First-principles data

Within HSE06 hybrid DFT, HgGa2S2Se2 in C2 (at 1 GPa) is found to have a calculated E_gap of 2.20 eV.

Within MACE-MPA-0+D3(BJ) (machine-learned potential), SrC2-I (-1.5% isotropic strain within the (001) plane) is found to have a strain energy of 4.462 meV atom⁻¹ and a ⟨σ∥⟩ (tension positive) of -2.686 GPa.

Within HSE06 hybrid DFT, GeSe in Cmcm is found to have a density of states within about 0.2 eV of the Fermi energy of 0.026 states/eV per atom.

Within GGA-PBEsol, Ba2CuAgN in P4/mmm is found to have a C33 of 151.7 GPa, a C44 of 19.49 GPa, a direction-averaged ωp of 3.702 eV, an in-plane Drude plasma frequency of 3.334 eV, an intraband plasma energy for polarisation parallel to the c axis of 4.344 eV and a directionally averaged resistivity–mean free path product of 17.08 10⁻¹⁶ Ω m².